When La4PdGa12 (Im-3m) is calculated with r²SCAN, the unscreened plasma energy of free electrons is 3.74 eV, the lowest plasmon is 13.47 eV, the plasmonic quality −ε1/ε2 at 633 nm is 0.30, the sunlight absorbed by an opaque piece is 32 %, the daylight through a 10 nm film is 15 % and the mean interband ε2 from 800 to 2500 nm is 53.
We ran r²SCAN on Sc3Ni6Zn2 (Im-3m) and found that its unscreened plasma energy of free electrons is 2.64 eV, its lowest plasmon is 13.23 eV, its plasmonic quality −ε1/ε2 at 633 nm is 0.36, its sunlight absorbed by an opaque piece is 38 %, its daylight through a 10 nm film is 19 % and its mean interband ε2 from 800 to 2500 nm is 41.
When PtAg3 (P-6m2) is calculated with r²SCAN, the unscreened plasma energy of free electrons is 7.53 eV, the least unscreened plasma energy over polarisations is 6.05 eV, the plasmonic quality −ε1/ε2 at 633 nm is 1.4, the sunlight absorbed by an opaque piece is 25 %, the daylight through a 10 nm film is 43 % and the width of hyperbolic range is 0.00 eV.
When Sr2PdAg3Zn4 (P-4m2) is calculated with r²SCAN, the unscreened plasma energy of free electrons is 5.39 eV, the least unscreened plasma energy over polarisations is 4.17 eV, the lowest plasmon is 9.22 eV, the plasmonic quality −ε1/ε2 at 633 nm is 1.7, the sunlight absorbed by an opaque piece is 22 % and the daylight through a 10 nm film is 40 %.
When TiTaVRh (P4mm) is calculated with r²SCAN, the unscreened plasma energy of free electrons is 3.41 eV, the least unscreened plasma energy over polarisations is 2.15 eV, the lowest plasmon is 10.55 eV, the plasmonic quality −ε1/ε2 at 633 nm is 0.03, the sunlight absorbed by an opaque piece is 38 % and the daylight through a 10 nm film is 20 %.
When HfPd6Ga (P4/mmm) is calculated with r²SCAN, the unscreened plasma energy of free electrons is 3.68 eV, the least unscreened plasma energy over polarisations is 3.42 eV, the sunlight absorbed by an opaque piece is 43 %, the daylight through a 10 nm film is 13 %, the width of hyperbolic range is 0.00 eV and the mean interband ε2 from 800 to 2500 nm is 24.
We ran r²SCAN on La3AuAl3Sn2 (P-62m) and found that its unscreened plasma energy of free electrons is 2.89 eV, its least unscreened plasma energy over polarisations is 2.38 eV, its lowest plasmon is 13.02 eV, its plasmonic quality −ε1/ε2 at 633 nm is 0.02, its sunlight absorbed by an opaque piece is 43 % and its daylight through a 10 nm film is 20 %.
When Pd6AgGe (P4/mmm) is calculated with r²SCAN, the unscreened plasma energy of free electrons is 4.80 eV, the least unscreened plasma energy over polarisations is 4.46 eV, the plasmonic quality −ε1/ε2 at 633 nm is 0.40, the sunlight absorbed by an opaque piece is 34 %, the daylight through a 10 nm film is 25 % and the width of hyperbolic range is 0.00 eV.
When CaRh2GeSi (I4mm) is calculated with r²SCAN, the unscreened plasma energy of free electrons is 4.47 eV, the least unscreened plasma energy over polarisations is 3.99 eV, the lowest plasmon is 14.64 eV, the sunlight absorbed by an opaque piece is 46 %, the daylight through a 10 nm film is 31 % and the width of hyperbolic range is 0.00 eV.
When Ca2PdAu (Fm-3m) is calculated with r²SCAN, the unscreened plasma energy of free electrons is 5.67 eV, the lowest plasmon is 7.73 eV, the plasmonic quality −ε1/ε2 at 633 nm is 1.3, the sunlight absorbed by an opaque piece is 33 %, the daylight through a 10 nm film is 45 % and the mean interband ε2 from 800 to 2500 nm is 16.
We ran r²SCAN on Ti3NbIr2 (Cmmm) and found that its unscreened plasma energy of free electrons is 4.30 eV, its least unscreened plasma energy over polarisations is 3.42 eV, its lowest plasmon is 11.46 eV, its plasmonic quality −ε1/ε2 at 633 nm is 0.15, its sunlight absorbed by an opaque piece is 37 % and its daylight through a 10 nm film is 13 %.
When Sc2Ag4Zn3 (Fmmm) is calculated with r²SCAN, the unscreened plasma energy of free electrons is 4.70 eV, the least unscreened plasma energy over polarisations is 4.45 eV, the lowest plasmon is 11.01 eV, the plasmonic quality −ε1/ε2 at 633 nm is 0.38, the sunlight absorbed by an opaque piece is 37 % and the daylight through a 10 nm film is 34 %.
We ran r²SCAN on CoRh2Ga8 (C2/m) and found that its unscreened plasma energy of free electrons is 4.44 eV, its least unscreened plasma energy over polarisations is 3.46 eV, its lowest plasmon is 15.33 eV, its sunlight absorbed by an opaque piece is 45 %, its daylight through a 10 nm film is 22 % and its width of hyperbolic range is 0.00 eV.
When LaMg3Al8 (P3m1) is calculated with r²SCAN, the unscreened plasma energy of free electrons is 4.31 eV, the least unscreened plasma energy over polarisations is 3.24 eV, the lowest plasmon is 13.92 eV, the plasmonic quality −ε1/ε2 at 633 nm is 0.64, the sunlight absorbed by an opaque piece is 23 % and the daylight through a 10 nm film is 12 %.
We ran r²SCAN on LiY4ZnAl2 (R-3m) and found that its unscreened plasma energy of free electrons is 2.50 eV, its lowest plasmon is 12.59 eV, its sunlight absorbed by an opaque piece is 47 %, its daylight through a 10 nm film is 24 %, its width of hyperbolic range is 0.00 eV and its mean interband ε2 from 800 to 2500 nm is 27.
We ran r²SCAN on Hf6AlBi2 (P-62m) and found that its unscreened plasma energy of free electrons is 1.57 eV, its least unscreened plasma energy over polarisations is 0.95 eV, its lowest plasmon is 17.31 eV, its sunlight absorbed by an opaque piece is 46 %, its daylight through a 10 nm film is 20 % and its width of hyperbolic range is 0.00 eV.
When Ag5Zn5Ga2 (C2/m) is calculated with r²SCAN, the unscreened plasma energy of free electrons is 7.20 eV, the least unscreened plasma energy over polarisations is 6.30 eV, the lowest plasmon is 10.38 eV, the plasmonic quality −ε1/ε2 at 633 nm is 1.3, the sunlight absorbed by an opaque piece is 19 % and the daylight through a 10 nm film is 19 %.
When Sr2Pt2Bi3 (C2/m) is calculated with r²SCAN+rVV10, the unscreened plasma energy of free electrons is 3.80 eV, the least unscreened plasma energy over polarisations is 2.94 eV, the lowest plasmon is 11.31 eV, the plasmonic quality −ε1/ε2 at 633 nm is 0.19, the sunlight absorbed by an opaque piece is 43 % and the daylight through a 10 nm film is 28 %.
We ran r²SCAN on ZrPd5Al4 (P4/mmm) and found that its unscreened plasma energy of free electrons is 6.59 eV, its least unscreened plasma energy over polarisations is 4.90 eV, its lowest plasmon is 17.36 eV, its plasmonic quality −ε1/ε2 at 633 nm is 1.0, its sunlight absorbed by an opaque piece is 31 % and its daylight through a 10 nm film is 52 %.
When CaMgSn5 (Cmmm) is calculated with r²SCAN, the unscreened plasma energy of free electrons is 5.90 eV, the least unscreened plasma energy over polarisations is 4.77 eV, the lowest plasmon is 12.97 eV, the plasmonic quality −ε1/ε2 at 633 nm is 0.88, the sunlight absorbed by an opaque piece is 23 % and the daylight through a 10 nm film is 16 %.
We ran r²SCAN on IrPdSi (Pnma) and found that its unscreened plasma energy of free electrons is 3.93 eV, its least unscreened plasma energy over polarisations is 2.80 eV, its lowest plasmon is 22.53 eV, its sunlight absorbed by an opaque piece is 44 %, its daylight through a 10 nm film is 25 % and its width of hyperbolic range is 0.00 eV.
When Ta4Rh3Pd9 (P-6m2) is calculated with r²SCAN, the unscreened plasma energy of free electrons is 2.55 eV, the least unscreened plasma energy over polarisations is 2.21 eV, the lowest plasmon is 9.76 eV, the sunlight absorbed by an opaque piece is 42 %, the daylight through a 10 nm film is 10 % and the width of hyperbolic range is 0.00 eV.
When CaCu4Ga (Cmmm) is calculated with r²SCAN, the unscreened plasma energy of free electrons is 6.97 eV, the least unscreened plasma energy over polarisations is 5.50 eV, the lowest plasmon is 12.48 eV, the plasmonic quality −ε1/ε2 at 633 nm is 1.7, the sunlight absorbed by an opaque piece is 24 % and the daylight through a 10 nm film is 45 %.
We ran r²SCAN on Sr2Cu4BiAs3 (P-4m2) and found that its unscreened plasma energy of free electrons is 4.39 eV, its least unscreened plasma energy over polarisations is 1.49 eV, its lowest plasmon is 13.83 eV, its sunlight absorbed by an opaque piece is 49 %, its daylight through a 10 nm film is 40 % and its width of hyperbolic range is 0.73 eV.